Simulation summary

According to DFT-PBE, a neutral Zn antisite on the Mg site (site 1 of 2) in ordered Mg0.75Zn0.25O in P-6m2, no. 187 (32-atom cell) has a mean outward shift of the defect site's first shell of neighbours of 0.029 Å and a largest shift of a host atom of 0.049 Å.
According to rev-vdW-DF2, a neutral Te vacancy (next to 3 Mo) in ordered W0.5Mo0.5Te2 in P-6m2, no. 187 (24-atom cell) has a mean outward shift of the defect site's first shell of neighbours of -0.082 Å and a largest shift of a host atom of 0.102 Å.
At the DFT (LDA) level, a neutral O vacancy (next to 1 Cu and 1 Li) in CuLa4LiO8 in Cmmm, no. 65 (28-atom cell) shows a mean outward shift of the defect site's first shell of neighbours of -0.056 Å and a largest shift of a host atom of 0.186 Å.
At the PBE+D3(BJ) level, a neutral Se vacancy (next to 3 Ta) in TaMoSe4 in P-6m2 (24-atom cell) shows a mean outward shift of the defect site's first shell of neighbours of -0.107 Å and a largest shift of a host atom of 0.137 Å.
At the DFT-PBE level, a neutral Al vacancy (site 3 of 5) in ordered AlP0.8As0.2 in R3m, no. 160 (70-atom cell) shows a mean outward shift of the defect site's first shell of neighbours of 0.015 Å and a largest shift of a host atom of 0.036 Å.
At the rev-vdW-DF2 level, a neutral W antisite on the Se site (next to 3 Mo) in ordered W0.5Mo0.5SSe in P3m1, no. 156 (24-atom cell) shows a mean outward shift of the defect site's first shell of neighbours of -0.053 Å and a largest shift of a host atom of 0.067 Å.
According to DFT-PBE, a neutral Ge vacancy in germanium(IV) selenide (GeSe2) in I-42d, no. 122 (24-atom cell) has a mean outward shift of the defect site's first shell of neighbours of -0.654 Å and a largest shift of a host atom of 0.910 Å.
At the DFT-PBEsol level, a neutral Ru antisite on the Y site in Ru3YB2 in P6/mmm, no. 191 (36-atom cell) shows a mean outward shift of the defect site's first shell of neighbours of -0.062 Å and a largest shift of a host atom of 0.146 Å.